DFT results

At the DFT-PBEsol level, cubic Cd₂Si [Fm3̄m, no. 225] shows a cell volume per atom of 21.5 Å³/atom. According to DFT (r2SCAN), trigonal Ti₃NbAl₂ [P3̄m1, no. 164] has an E_f of -0.37 eV/atom. At the DFT (r2SCAN) level, monoclinic BaSrHf₃S₈ [Cm, no. 8] shows a lowest zone-center optical phonon frequency (negative if imaginary) of 58.71 cm-1. According to DFT (LDA), cubic TiNb₃CN₃ [Pm3̄m, no. 221] (remark: doubtful: the pseudopotential, basis or grid may have caused an error) has a cell volume per atom of 10.4 Å³/atom. According to rev-vdW-DF2, orthorhombic Mo₂RhCo [Pmmm, no. 47] (uniaxial strain ε = +3.6% along [001]) has a theoretical Eg of 0.00 eV. According to hybrid DFT (HSE06), Fe3CoNi [Cmcm] (remark: doubtful: it relaxed to a cell whose proportions differ from the given one's by over 8%) has a net magnetic moment μ of 2.37 μ_B/atom. According to vdW-DF3-opt1, LiTlO [R-3m] has a Voigt–Reuss–Hill shear modulus of 21.51 GPa, an E_VRH of 53.70 GPa, a c11 of 86.06 GPa, a c12 of 31.57 GPa and a c13 of 14.89 GPa. According to DFT-PBEsol, tetragonal Sr₂SbH [P4/nmm, no. 129] has a c13 of 13.86 GPa, a c33 of 102.0 GPa, a c44 of 22.84 GPa, a Poisson's ratio νH in the Hill approximation of 0.201, a vL (polycrystal) of 4.029 km/s and an aggregate shear-wave velocity VS of 2.464 km/s. At the HSE06+BSE level, orthorhombic FrNa₃I₄ [Cmmm, no. 65] shows a n_BSE(589 nm) of 2.083. According to GFN1-xTB (tight binding), monoclinic Ge₂Si₃ [Cm, no. 8] has a cell volume per atom of 22.9 Å³/atom. At the vdW-DF-C09 level, monoclinic BaSrV₂O₇ [C2, no. 5] shows a cell volume per atom of 16.6 Å³/atom. According to hybrid DFT (HSE06), cubic IrRu₇ [Fm3̄m, no. 225] (at the lattice parameters of IrPt₇) has a theoretical Eg of 0.00 eV. At the DSH level, orthorhombic Sc₃InN₄ [Cmmm, no. 65] shows a theoretical Eg (direct) of 2.046 eV. According to optB88-vdW, rhombohedral SnTeH₂ [R3̄m, no. 166] has a cell volume per atom of 17.1 Å³/atom. At the DFT (r2SCAN) level, Mg3Zn2S3Se2 [R3m] (-0.75% uniaxial strain along [1-100]) shows a lowest zone-center optical phonon frequency (negative if imaginary) of 34.62 cm-1. At the HSE06+D3 level, triclinic IBr₃ [P1̄, no. 2] (at 3 GPa) shows a unit cell dimension a of 5.425 Å, a b-axis length of 5.799 Å, a lattice parameter c of 8.393 Å, a density of 5.045 g/cm3, a ⟨dNN⟩ of 2.587 Å and a minimum first-shell coordination distance d_min of Br of 2.496 Å. According to rVV10, InGa7Se6S2 [P3m1] (+2% uniaxial strain along [11-20]) has an E_strain of 2.273 meV per atom and an applied uniaxial stress (σ > 0 for tension) of 1.390 GPa. At the DFT-PBEsol level, trigonal Pd₃AuInSn [P3m1, no. 156] shows a cell volume per atom of 16.7 Å³/atom. At the DFT (LDA) level, monoclinic PS₂ [C2, no. 5] (remark: doubtful: it relaxed to a cell whose proportions differ from the given one's by over 8%) shows a theoretical Eg of 1.30 eV. According to hybrid DFT (HSE06), In2Ga2N3Sb [R3m] (at 16 GPa) has a cell volume per atom of 15.2 Å³/atom. According to DFT-PBEsol, monoclinic TaVMoP₃ [Cm, no. 8] has a lowest zone-center optical phonon frequency (negative if imaginary) of 144.4 cm-1, an electron-phonon coupling constant λ of 0.230 and an electron mean free path λ (300 K) of 8.306 nm. According to DFT (LDA), cubic HfV₂ (at the lattice parameters of TaV₂) has an electronic density of states near the Fermi level (within about 0.2 eV) of 1.791 states/eV per atom. At the DFT-PBEsol level, monoclinic NaAlSeS [C2, no. 5] shows an aggregate shear-wave velocity VS of 2.155 km/s and a Debye temperature (elastic) of 250.9 K. At the DFT-PBEsol level, tetragonal BeCu₂SiS₄ [I4̄2m, no. 121] shows a unit cell dimension a of 4.987 Å, a lattice parameter c of 10.49 Å, a density of 3.724 g/cm3 and a ⟨dNN⟩ of 2.166 Å.